| formula | space group | case | method | remark | result |
|---|---|---|---|---|---|
| bare amorphous InGaZnO4 | - | C atom (in a molecule with no bond to the surface; bonded to H and 3 F) of intact adsorbed CHF3, coverage 0.86 per nm² | r²SCAN+rVV10 | one small patch, and a learned potential made the glass | bond length d(C-H) 1.09 Å; minimum bond distance r_min(C–F) 1.32 Å; d_max(C–F) 1.39 Å; perpendicular height above the outermost heavy atom of the adsorbate-free substrate 0.9 Å |
| H-terminated Si0.5Ge0.5(100)-(2×1) with one H per dimer atom | - | etch step (*Ge)Si(OH)3 + H2O(g) → *GeH + Si(OH)4(g) (H2O breaking the last Si-Ge back bond; once the site has reacted with 2 H2O), at the Si that starts bonded to O at 1.63, O at 1.64, O at 1.64 and Ge at 2.39 Å, whose 2.39 Å bond breaks, 1.22 nm² cell | rev-vdW-DF2//r²SCAN+rVV10 | r2SCAN+rVV10 missed its lab check on barriers; one random arrangement of the alloy | activation barrier relative to the adsorbed reactants 1.09 eV; transition-state energy minus the sum of the isolated reactant energies 0.66 eV |
| isolated neutral Kr–Sr atom pair | - | lowest electronic state found, head-on collision, by centre-of-mass energy | scalar-relativistic MP2 | not checked against measurements; less sure, as one determinant describes the pair poorly | internuclear separation at closest approach for E = 100 eV 1.195 Å |
| tetragonal (P42/nmc) phase of HfO2 doped with Ni on 3.12% of cation sites, with 1.56% of the O sites vacant for charge compensation | - | stress-free, one quasi-random Hf31NiO63 cell | DFT-PBEsol | not checked against measurements; the tetragonal cell is distorted, and is tetragonal only on average | smallest pseudocubic lattice constant 5.056 Å; middle pseudocubic lattice parameter 5.057 Å; pseudocubic long-axis length 5.153 Å |
| initially bare AlN(10-10) surface at HF coverage of 9.7 nm⁻² | - | 0.93 nm² cell | RPBE//r²SCAN+rVV10 | a rebuilt layer, which a real surface needn't reach | shift of the vacuum level from the unmodified surface, relative to the potential deep in the slab 1.12 eV |
| amorphous indium gallium zinc oxide with an atomic ratio of In:Ga:Zn = 5:1:6 | - | O atom (bonded to 2 In and 1 Zn; 2.56 Å from the defect) at interstitial H (charge -1; as H on metal; nearest metals In at 2.1 Å, In at 2.2 Å, In at 2.2 Å, In at 2.9 Å and Zn at 2.9 Å) | HSE06 on r²SCAN geometries | such values missed their lab check; a learned potential made the glass; usually not the lowest form at this charge | ¹⁷O quadrupole coupling C_Q (eQV_zz/h) 5.59 MHz |
| gaseous SiH(OMe)2⁻ | - | singlet, anion of: hydridodimethoxosilicon | ωB97X-D3(BJ) | - | distance from central Si to ligand H 1.559 Å; min. Si-O distance (centre to ligand) 1.740 Å; longest Si–O distance from the central atom to a ligand 1.753 Å; minimum H-Si-O angle 92 degrees; maximum bond angle θ(H-Si-O) 97 degrees; oxygen–silicon–oxygen angle 101 degrees |
| zinc-blende GaAs | F-43m | interstitial P, in the lowest form on its migration path | hybrid DFT (HSE06) | the same calculation in r2SCAN missed its lab check | algebraically smallest eigenvalue of P_ij, the elastic dipole tensor, in the -1 charge state with E_F at the valence-band edge (positive if the crystal expands) 6.5 eV; elastic dipole P_mid (intermediate eigenvalue, positive for outward expansion of the crystal), charge -1, E_F = VBM 9.6 eV; largest principal value of the elastic dipole tensor in charge state -1 with the Fermi level at the VBM (positive for lattice expansion) 16.1 eV |
| Ni-site Zn in the Σ5 (310)/[001] symmetric tilt GB of NiAl with the CsCl structure | - | 1.29 solute atoms per nm² | DFT (r2SCAN) | not checked against measurements | most-stable-site segregation energy, bulk NiAl same-site reference, negative when bound -0.64 eV |
| pentatitanium trisilicide (Ti5Si3) | P6_3/mcm | molybdenum on the titanium site, the lowest of the inequivalent sites | DFT (r2SCAN) | - | Mo magnetic moment 0.0 μB; Ω_rel -1.6 Å3; d_min(Mo-Ti) 2.54 Å; d_min(Mo-Si) 2.61 Å |
| the gas-phase protolysis InF3 + HI → InF2I + HF | - | - | ωB97X-D3(BJ) | - | reaction entropy change ΔS at 298 K and a pressure of 1 bar 2.6 J/(mol K); change in zero-point energy on reaction 7.3 kJ/mol |
| Si-H scission by F⁻ (aq., Si(SiH3)3-H cluster for Si) | - | 3 further explicit waters, etchant at 1 mol/L, direct path with no adduct | PBE0-D3(BJ)/SMD//B3LYP-D4 | this method missed its lab check | ΔG‡ at 25 °C (maximum rise in G from the reactants or any prior minimum) 132.6 kJ/mol; decadic logarithm of the Eyring–Polanyi rate per bond in s⁻¹ at 25 °C with etchant at 1 mol dm⁻³ -10.4 |
| one Bi adatom on free-standing monolayer 1H-MoS2 carrying a columnar O double substitution of S | - | - | HSE06+rVV10 on r²SCAN+rVV10 geometries | the same calculation in r2SCAN+rVV10 missed its lab check | E_bind at the most favourable binding site, free-atom reference, positive when bound 0.44 eV; E_TS (through-sheet penetration, free atom = 0) 5.89 eV; energy of the lowest-energy site referenced to the adatom on the pristine sheet -0.07 eV; energy change from an adatom on the pristine sheet to the transition state for crossing the sheet 6.26 eV |
| clean Ru(0001) | - | reaction Ru(dmpd)2 → C14H21Ru* + H* (by C-H scission; Ru(dmpd)2 = bis(2,4-dimethylpentadienyl)ruthenium) at a full inhibitor layer of butanethiol (bound by BuSH → C4H9S* + ½ H2; 5.7 per nm²), less one molecule per cell,, 1.57 nm² cell | optB88-vdW//r²SCAN+rVV10 | not checked against measurements; a product has no bond to the surface, and might desorb | energy change of reaction from isolated reactants to adsorbed products 0.40 eV |
| amorphous ternary oxide containing indium and zinc in a mole ratio of 1 to 3 | - | O atom (bonded to 2 In and 2 Zn; 3.12 Å from the defect) at an O vacancy (charge +2; the missing O was bonded to 3 In and 1 Zn; nearest metals Zn at 1.7 Å, In at 2.6 Å, In at 2.7 Å, In at 2.8 Å and Zn at 3.2 Å) | LAK on r²SCAN geometries | such values missed their lab check; a learned potential made the glass; includes a lasting rearrangement of the glass | ¹⁷O quadrupole coupling C_Q (eQV_zz/h) 1.81 MHz |
| Si(100)-2×1 surface saturated with H–Si–Si–NH2 dimers, all oriented the same way within a row | - | O atom (in C5H8O2; bonded to H and C; accepting an H bond from N, donating an H bond to O) of reacted acetylacetone (enol) (inserted into a surface Si-Si bond), coverage 0.85 per nm² | PBEsol ΔSCF on r²SCAN+rVV10 geometries | not checked against measurements; other products may be lower | core-level O 1s binding-energy shift (relative to O bonded to H and C in gaseous Hacac) -1.54 eV |
| splitting of IrH(PF3)4* into IrH(PF3)3* + PF3* on the mixed aluminum/iridium-terminated IrAl(110) surface | - | - | RPBE//rev-vdW-DF2 | this method puts whole depositions too far uphill | reaction energy for separately adsorbed reactants and products -2.16 eV |
| the gas-phase dissociative electron attachment e⁻ + ZrCl2(OEt) → ZrCl(OEt) + Cl⁻ | - | - | B2GP-PLYP-D3(BJ)//ωB97X-D3(BJ) | not checked against measurements; a ground state's spin is unsure | 0 K thermochemical threshold energy 1.91 eV |
| an α-In2Se3-type monolayer of Ga2Se3 | - | at +1% biaxial strain, relaxed from a polar start, fourfold metal below and sixfold above | HSE06 on r²SCAN+rVV10 geometries | not checked against measurements | theoretical band gap 1.78 eV |
| baddeleyite-type hafnium oxide | - | ruthenium on the hafnium site, in its lowest form at each charge | hybrid DFT (HSE06) | not checked against measurements | relaxation volume for q = +1, E_F at the VBM -2.7 Å3; relaxation volume for q = +1, E_F at the CBM -2.6 Å3 |
| clean Mo(110) | - | C atom (in C10H14CuO4; bonded to O and 2 C, and to 2 Mo of the surface) of the adsorbed product of the step Cu(acac)2 → Cu(acac)* + acac*, coverage 0.89 per nm² | PBEsol ΔSCF on r²SCAN+rVV10 geometries | its lab check passed, but had no case like this; the product may have lower forms | C 1s XPS peak position on a Fermi-referenced binding-energy scale calibrated with one measured line 285.71 eV |
| rough fcc Cu(111) surface with 0.5 monolayer of self-adatoms randomly distributed over lattice sites | - | mean of 2 samples, 89 Å² surface cell | DFT (r2SCAN) | not checked against measurements | k∥-conserving fraction of electron reflection 0.37; fraction of electron reflection that is interband 0.00 |
| bare TiN(100) | - | reaction Mo(PhEt)2 → Mo(PhEt)* + PhEt* (Mo(PhEt)2 = bis(ethylbenzene)molybdenum) at a full inhibitor layer of trimethoxy(propyl)silane (bound by Si(nPr)(OMe)3 → SiC5H13O2* + CH3O*; 1.7 per nm²), 1.78 nm² cell, gas at 10 Pa | transition-state theory on optB88-vdW//r²SCAN+rVV10 | not checked against measurements; from a constrained structure, not a true saddle; with estimated vibrations | log10 of the first-order rate constant for reaction of the adsorbed species, in s⁻¹, at 250 °C -32.0 |
| NiCp2 adsorbed on hydroxylated anatase TiO2(001), with 4.7 terminal OH per nm² | - | coverage 0.78 per nm², intact | HSE06-D3//r²SCAN+rVV10 | not checked against measurements; the gap nearly closes, so it's sensitive to the cell and method; the real surface's reconstruction is left out | electronic adsorption energy ΔE_ads, exothermic negative -0.73 eV |